DFT-LDA gives a neutral V_{As} center (site 1 of 2) in monoclinic AlAs₂Ga₆P₅ (Cm) (periodic cell with 42 atoms) (remark: doubtful) a net magnetic moment of the simulation cell (spin only) of 0.040 μB and a largest single-site spin moment (m_max) of 0.011 μB.
SOGGA predicts that a Ti_{Nb} center (site 3 of 3) in hexagonal niobium diselenide (P6̄m2) (1/12 substitution) (remark: doubtful: the cells may be in different spin or electronic states, so their differences needn't come from the stated change) has a net magnetic moment of the simulation cell (spin only) of 1.496 μB.
r²SCAN+rVV10 predicts that a Co_{Si} center in chalcopyrite magnesium silicon arsenide (1/10 substitution) has a net magnetic moment of the simulation cell (spin only) of 3 μB and a largest single-site spin moment (m_max) of 2.040 μB.
PBEsol+D3(BJ) predicts that a neutral Sb-on-S antisite (site 3 of 3) in SbS (P-3m1) (36-atom cell) (remark: doubtful) has a net magnetic moment of the simulation cell (spin only) of 0.064 μB and a largest single-site spin moment (m_max) of 0.003 μB.
GGA-PBEsol gives a Rh_{Ir} center in rhombohedral IrO₆Sr₄ (R3̄c) (1/4 substitution) a net magnetic moment of the simulation cell (spin only) of 3.998 μB and a largest single-site spin moment (m_max) of 0.597 μB.
TASK predicts that a N_{O} center (2-fold site) in rhombohedral YC₃O₆H₃ (R3m) (1/12 substitution) has a net magnetic moment of the simulation cell (spin only) of 1 μB and a largest single-site spin moment (m_max) of 0.655 μB.
r²SCAN+D4 gives a Cl_{Se} center in trigonal Ag₃RbSe₂ (P3̄m1) (1/12 substitution) a net magnetic moment of the simulation cell (spin only) of 1 μB and a largest single-site spin moment (m_max) of 0.154 μB.
WC gives a Re_{Ru} center in rhombohedral Ca₂LaO₆Ru (R3̄) (1/4 substitution) (remark: doubtful) a net magnetic moment of the simulation cell (spin only) of 7 μB and a largest single-site spin moment (m_max) of 1.695 μB.